| Crystal | Case | Method | Remark | Relative energy ΔE (reference: AbBcA BaCcB stacking) [meV per unit cell] | Vertical distance between the nearest atomic planes of adjacent layers [angstrom] |
|---|---|---|---|---|---|
| bilayer of α-In2Se3-type In2S3 (fourfold side up) on α-In2Se3-type In2S3 (fourfold side down) in AbBcA AcBbA stacking | at -4% biaxial strain, sites lettered from the bottom, anions in capitals | LDA | not checked against measurements; a layer's own planes slip at some shifts, so it may keep its form only by symmetry | 66.34 | 3.595 |